crystal & method & remark & rate per path of hopping in the easiest direction (25 °C) [s⁻¹] & rate per path of hopping in the easiest direction (100 °C) [s⁻¹] & rate per path of hopping in the easiest direction (250 °C) [s⁻¹] & rate per path of hopping in the easiest direction (400 °C) [s⁻¹] \\
\hline
single Mo adatom on one layer of pseudomorphic Ir on Cu(111) & transition-state theory on PBEsol & not checked against measurements; the added element's arrangement is assumed; the prefactor is assumed, and may be tenfold off & 4100 & 360000 & 6.4e+07 & 1.2e+09 \\
single W adatom on Ru(0001) with 0.25 ML Al substituted into the top layer & transition-state theory on RPBE with PBEsol's prefactor & not checked against measurements; the added element's arrangement is assumed & 1e-12 & 8.5e-08 & 0.034 & 44 \\
single Cu adatom on Ta(110) with 0.25 ML Ru substituted into the top layer & transition-state theory on PBEsol with r2SCAN+rVV10's prefactor & not checked against measurements; the added element's arrangement is assumed & 4800 & 250000 & 2.3e+07 & 2.8e+08 \\
a single Sn adatom on Ag(111) & transition-state theory on RPBE with r2SCAN+rVV10's prefactor & the same calculation in r2SCAN+rVV10 missed its lab check on barriers; only a scale, as the barrier is under 3 kT & 2.7e+11 & 3.6e+11 & 5.2e+11 & 6.3e+11 \\